We ran r2SCAN + spin-orbit coupling on Cs$_{2}$Zr(AsO$_{4}$)$_{2}$ [P-3] and found that its valence spin splitting is 0.00 meV, its valence spin splitting coefficient α is 0.00 eV Å, its conduction spin splitting is 0.00 meV and its conduction spin splitting coefficient α is 0.00 eV Å. We ran r²SCAN on CoRh2Al4 [P4/mmm] and found that its interband ε2 (3 eV) is 9.5 and its interband ε2 (5 eV) is 7.0. We ran r2SCAN+rVV10 on GdSiI [P-3m1] and found that its plasma frequency is 3.58 eV, its rms Fermi velocity is 6.73 ×10⁵ m/s, its resistivity times mean free path is 29.1 ×10⁻¹⁶ Ω m², its lowest plasma frequency is 0.41 eV, its highest plasma frequency is 4.37 eV and its resistivity times mean free path along best axis is 19.5 ×10⁻¹⁶ Ω m². We ran r²SCAN on SrCu$_{2}$Ge$_{2}$ [I4/mmm] and found that its volume is 18.4 Å³ per atom. We ran r2SCAN+rVV10 on NaInNpBr6 [P-31c] and found that its electron density of states mass is 12 m_e, its effective density of conduction states at 300 K is 1.1e+21 per cm³, its distance to the next conduction band of its spin is 0.00 eV, its distance to the conduction bottom of the other spin is 0.67 eV, its hole mass is 0.84 m_e and its hole density of states mass is 0.51 m_e. When C$_{11}$H$_{11}$ClN$_{2}$O$_{2}$S [P-1] is calculated with r2SCAN+rVV10, the elastic constant (C24) is 1.1 GPa, the elastic constant (C25) is -1.6 GPa, the elastic constant (C26) is 5.2 GPa, the elastic constant (C34) is 1.5 GPa, the elastic constant (C35) is -1.2 GPa and the elastic constant (C36) is 1.3 GPa. When La3SnSb [Cmmm] is calculated with r2SCAN+rVV10, the resistivity times mean free path along worst axis is 128 ×10⁻¹⁶ Ω m². When BaRh$_{3}$ [R-3m] is calculated with r²SCAN, the plasma frequency is 2.97 eV, the rms Fermi velocity is 2.51 ×10⁵ m/s, the resistivity times mean free path is 15.7 ×10⁻¹⁶ Ω m², the lowest plasma frequency is 1.86 eV, the highest plasma frequency is 3.39 eV and the resistivity times mean free path along best axis is 12.5 ×10⁻¹⁶ Ω m². When Sm$_{3}$TiSb$_{5}$ [P6$_{3}$/mcm] is calculated with r2SCAN+rVV10, the unscreened plasma energy of free electrons is 3.30 eV, the least unscreened plasma energy over polarisations is 2.14 eV, the lowest plasmon is 15.46 eV, the sunlight absorbed by an opaque piece is 47 %, the daylight through a 10 nm film is 24 % and the width of hyperbolic range is 0.00 eV. We ran r²SCAN on Ti$_{5}$Pd$_{4}$In [Pmmm] and found that its volume is 16.2 Å³ per atom. When Th$_{2}$Hg$_{3}$Sn$_{3}$ [Pmmm] is calculated with r²SCAN, the states at Fermi level with spin-orbit coupling is 0.55 per eV per atom. When MnCoRhGe [F-43m] is calculated with r²SCAN, the interband ε2 (3 eV) is 13 and the interband ε2 (5 eV) is 11. We ran r²SCAN on WFeNi14 [P4/mmm] and found that its states at the Fermi level per eV per atom of its element (W 5d) is 0.66, its states at the Fermi level per eV per atom of its element (Fe 3d) is 0.38 and its states at the Fermi level per eV per atom of its element (Ni 3d) is 1.10. We ran r2SCAN+U on Li$_{4}$BiMnO$_{6}$ [C2] and found that its electrons per atom (filled shells, Bi 6s) is 1.0, its band centre from the valence band top (filled shells, Bi 6s) is -10.01 eV, its electrons per atom (filled shells, Bi 6p) is 1.1, its band centre from the valence band top (filled shells, Bi 6p) is -5.49 eV, its electrons per atom (filled shells, Mn 3d) is 4.9 and its band centre from the valence band top (filled shells, Mn 3d) is -4.02 eV. When Ca3Pt3Cu [Cmcm] is calculated with r²SCAN, the plasma frequency is 3.68 eV, the rms Fermi velocity is 5.45 ×10⁵ m/s, the resistivity times mean free path is 20.9 ×10⁻¹⁶ Ω m², the lowest plasma frequency is 3.33 eV, the highest plasma frequency is 4.26 eV and the resistivity times mean free path along best axis is 15.7 ×10⁻¹⁶ Ω m². When TaRhCuGa [F-43m] is calculated with r²SCAN, the nearest neighbours (Rh–Ga) is 2.65 Å, the nearest neighbours (Ta–Cu) is 2.65 Å and the nearest neighbours (Ta–Rh) is 2.65 Å.